Crystal	Symmetry	System	Theory	Average electron effective mass [m0]
monoclinic Li₂AsPS₆	Cm, monoclinic	biaxial ε_∥ = +3%, (100) plane	GLLB-SC	2.35